{"formula": "tetragonal In5Ru4La9", "sg": "I4/mmm", "case": "neutral indium vacancy defect (Vac(In)) (8-fold site), supercell size: 36 atoms, reference: pure elements", "xc": "vdW-DF-C09", "remark": "doubtful: it includes the strain energy of another functional's geometry", "E_form [eV]": 2.0}
{"formula": "tetragonal PtIr8", "sg": "I4/mmm", "case": "neutral iridium vacancy defect (Vac(Ir)) (next to 11 Ir and 1 Pt), 27-site supercell, μ_Ir at the Ir-rich limit", "xc": "DFT-r2SCAN", "E_form [eV]": 1.6}
{"formula": "monoclinic Y2LaMg9", "sg": "C2/m", "case": "neutral magnesium vacancy defect (Vac(Mg)) (site 2 of 3), supercell size: 36 atoms, reference: pure elements", "xc": "DFT-PBEsol", "E_form [eV]": 1.0}
{"formula": "monoclinic TiZrSe3Te", "sg": "Pm", "case": "neutral tellurium-on-selenium antisite defect (Te(Se)) (site 4 of 6), supercell size: 24 atoms, reference: pure elements", "xc": "r2SCAN+SOC", "remark": "doubtful: it includes the strain energy of another functional's geometry", "E_form [eV]": 0.9}